Calculated properties

| compound | space group | system | functional | remark | result | experimental value |
|---|---|---|---|---|---|---|
| Sr4Ga(CN2)N3 | P2_1/c | (0 0 1) face, outermost layer 2 Sr, subsurface N | r2SCAN meta-GGA | - | empty surface states below conduction bottom 1.65 eV; tensile surface stress averaged over directions -0.9 N/m | - |
| CaAl2As2O7 | R32 | (10-14) face, outermost layer O, subsurface Al, O and O, from the bulk band edges | r2SCAN meta-GGA | - | electron affinity 1.61 eV | - |
| BaMg5Bi4 | P-3m1 | vacant bismuth site (Va_Bi), 2d site at (1/3, 2/3, 0.4) | r²SCAN+rVV10 with HSE06 band edges | - | transition level above valence band (+1/0) 0.52 eV; transition level below conduction band (+1/0) 0.07 eV | - |
| SiC | P63mc | Al migration by the interstitial mechanism, 4H, charge +1 | r2SCAN meta-GGA | - | migration barrier (within the (0 0 1) plane) 1.25 eV; upper bound on the migration barrier (in all three dimensions) 1.52 eV | - |
| 6H-BaTiO3 | - | (10-12) face, outermost layer 2 O, subsurface a half layer of Ba4O4, Ti and O | r2SCAN meta-GGA | - | filled surface states above valence top 0.21 eV; tensile surface stress averaged over directions -0.3 N/m | - |
| Ge4Te3Se | R3m | - | r²SCAN+rVV10 with HSE06 band edges | - | p type limit above valence band -0.31 eV; n type limit below conduction band 0.71 eV | - |
| ZrO2 | P42/nmc | Cu on Zr's site | HSE06 hybrid DFT | further charges may be stable | zero phonon line (hole capture at charge -3) 3.83 eV; relaxation energy (hole capture at charge -3) 1.21 eV; mean phonon energy (hole capture at charge -3) 56 meV; lower bound on the Huang Rhys factor (hole capture at charge -3) 21.5; classical barrier to nonradiative capture (hole capture at charge -3) 1.41 eV; emission peak if radiative (hole capture at charge -3) 2.62 eV | - |
| ZnSiAsP | I2_12_12_1 | (0 0 1) face, outermost layer a half layer of As, subsurface ZnSi | r2SCAN meta-GGA | - | computed gap at face 0.86 eV | - |
| double perovskite Sr2YTaO6 | - | (0 1 0) face, outermost layer O, subsurface O and SrO, from the bulk band edges | HSE06 hybrid DFT | - | ionization potential 7.15 eV | - |
| NaCl-type CdS | - | (1 0 0) face, outermost layer CdS, subsurface CdS, from the bulk band edges | HSE06 hybrid DFT | - | electron affinity 4.55 eV | CdS (P63mc): electron affinity 4.5 eV (n-type) |
| Nb3P | P4_2/n | (0 0 1) face, outermost layer Nb (out of NbP), subsurface P (out of NbP) and 2 Nb | r2SCAN meta-GGA | - | outer atoms move out from slab middle (Nb) -0.32 Å | - |
| AgZnVO4 | I-4 | strontium-for-silver substitution (Sr_Ag) | HSE06 hybrid DFT | further charges may be stable | transition level above valence band (+1/0) 2.77 eV; transition level below conduction band (+1/0) 0.99 eV | - |
| Ag4SiO4 | P4_2/n | (1 1 0) face, outermost layer Ag, subsurface O | r2SCAN meta-GGA | - | tensile surface stress averaged over directions -0.8 N/m | - |
| Dy2O3 | Ia-3 | Si on Dy's site, site 24d at 0.28 0 0.25 | DD-RSH-CAM | 4f levels left out | transition level above valence band (-2/-3) 6.71 eV; transition level below conduction band (-2/-3) 0.20 eV | - |
| Bi12SnO20 | I23 | lead-for-bismuth substitution (Pb_Bi) | r²SCAN with HSE06 band edges | - | emission width at 300 K (electron capture at charge 0) 0.55 eV | - |
| GaO | Imm2 | (0 1 0) face, outermost layer a half layer of O, subsurface Ga, from the bulk band edges | r2SCAN meta-GGA | - | electron affinity 5.01 eV | - |
| HfZrO4 | Pc | complex of an oxygen interstitial and a fluorine-for-oxygen substitution (O_i–F_O), alloy with ordered site occupancy | HSE06 hybrid DFT | the host may rearrange around F_O–O_i(-3) | binding energy (positive if they attract) (F_O(-1) + O_i(-2) → F_O–O_i(-3)) 1.08 eV | - |
| HoOs2Si2 | I4/mmm | (0 0 1) face, outermost layer Ho, subsurface Si and, on the other side, outermost layer Si, subsurface 2 Os | r2SCAN meta-GGA | - | mean surface energy 1.78 J/m²; mean tensile surface stress averaged over directions 0.2 N/m | - |
| cubic Sc2O3 | - | complex of a silicon-for-scandium substitution and a nitrogen-for-oxygen substitution (Si_Sc–N_O) | r2SCAN meta-GGA | - | metastable transition level above valence band (0/-1) 4.51 eV; metastable transition level above valence band (-1/-2) 4.35 eV | - |
| NiRhSi | Pnma | randomly mixed alloy | r2SCAN meta-GGA | - | mixing energy -2.6 meV/atom; interaction parameter -0.015 eV per shared site; density 8.71 g/cm³; volume above Vegard's law 1.7 % | - |
| CaV1.5Sc0.5O4 | P2_1/c | randomly mixed alloy | r²SCAN+U | - | formation energy -3.04 eV/atom | - |
| PrAsSe | P4/nmm | (1 1 1) face, outermost layer Pr, subsurface Se | r2SCAN meta-GGA | - | work function 4.08 eV | - |
| perovskite CaHfS3 | - | sulfur interstitial (S_i), in the growth limit that most favours this defect | r²SCAN with HSE06 band edges | further charges may be stable | formation energy with Fermi level at valence band top (charge +4) 0.59 eV; formation energy with Fermi level at valence band top (charge +3) 0.67 eV; formation energy with Fermi level at valence band top (charge +2) 0.69 eV; formation energy with Fermi level at valence band top (charge +1) 1.15 eV; formation energy with Fermi level at valence band top (charge 0) 1.47 eV; formation energy with Fermi level at valence band top (charge -1) 4.07 eV | - |
| YIn3S6 | P2_1/m | nitrogen-for-sulfur substitution (N_S), site 2e, (x, y, z) = (0.96, 0.25, 0.1), μ limit with the lowest defect E_form | r²SCAN with HSE06 band edges | - | formation energy with Fermi level at valence band top (charge +3) 0.97 eV; formation energy with Fermi level at valence band top (charge +2) 1.12 eV; formation energy with Fermi level at valence band top (charge +1) 1.73 eV; formation energy with Fermi level at valence band top (charge 0) 3.65 eV; formation energy with Fermi level at valence band top (charge -1) 3.75 eV | - |
| chalcopyrite BeSiAs2 | - | (1 0 1) face, outermost layer a half layer of As, subsurface Be | r2SCAN meta-GGA | - | surface energy 1.17 J/m2 | - |
| 2H-WS2 | P6_3/mmc | complex of a vacant tungsten site and a niobium-for-tungsten substitution (Va_W–Nb_W) | HSE06 hybrid DFT | - | binding energy (positive if they attract) (Nb_W(-1) + v_W(0) → Nb_W–v_W(-1)) 0.23 eV; binding energy (positive if they attract) (Nb_W(-1) + v_W(-1) → Nb_W–v_W(-2)) -0.21 eV | - |
| MnPd6In | P4/mmm | (0 0 1) face, outermost layer 2 Pd, subsurface MnPd | r2SCAN meta-GGA | - | work function 4.92 eV | - |
| Cd4Te3Se | R3m | (10-116) face, outermost layer Cd4Te3Se, subsurface Cd4Te3Se, from the bulk band edges | HSE06 hybrid DFT | - | ionization potential 5.71 eV | - |
| Zr6PtSe2 | P-62m | Se migration by the vacancy mechanism, path: the easiest | r²SCAN on a learned potential's paths | - | migration barrier 0.94 eV | - |
| CdSiAsP | Cc | vacant phosphorus site (Va_P), in the growth limit that most favours this defect | r²SCAN with HSE06 band edges | further charges may be stable | formation energy with Fermi level at valence band top (charge +3) 1.64 eV; formation energy with Fermi level at valence band top (charge +2) 1.80 eV; formation energy with Fermi level at valence band top (charge +1) 1.89 eV; formation energy with Fermi level at valence band top (charge 0) 2.43 eV; formation energy with Fermi level at valence band top (charge -1) 3.06 eV; formation energy with Fermi level at valence band top (charge -2) 4.84 eV | - |
| Ba4Si23 | Pm-3n | (110) surface, ending in BaSi2 (out of BaSi4) over 2 Si and, on the other side, ending in 2 Si (out of BaSi4) over 2 Si | r2SCAN meta-GGA | - | mean surface energy 0.51 J/m²; mean tensile surface stress averaged over directions 0.9 N/m | - |
| IrAs3 | Im-3 | As vacancy | r²SCAN with HSE06 band edges | further charges may be stable | zero phonon line (electron capture at charge -1) 0.57 eV; relaxation energy (electron capture at charge -1) 0.08 eV; emission peak if radiative (electron capture at charge -1) 0.49 eV; emission width at 300 K (electron capture at charge -1) 0.15 eV | - |